According to HSEsol, the (110) facet of tetragonal Mg1 Pd2 Zr1 (P4/mmm, No. 123) (film 9.1 angstroms in thickness) has an E_vac − E_F of 3.95 eV.
At the DFT-r2SCAN level, the (100) facet of orthorhombic Ge1 Y1 (Pnma, No. 62) (film 15.8 angstroms in thickness) shows a surface energy of 1.64 J/m².
At the rev-vdW-DF2 level, a neutral O interstitial in Hf3Pd4 (R-3) (28-atom cell, Hf-rich) (remark: doubtful: it includes the strain energy of another functional's geometry) shows a formation energy E_f of -3.52 eV.
At the DFT-r2SCAN level, the (110) facet of orthorhombic Cu2 Hg1 Se2 Si1 Te2 (Fmm2, No. 42) (film 5.9 angstroms in thickness) shows an avg. NN distance r_NN of 2.417 angstrom, a geometric slab thickness excluding atomic radii of 5.883 angstrom and a shortest interatomic distance of 2.205 angstrom.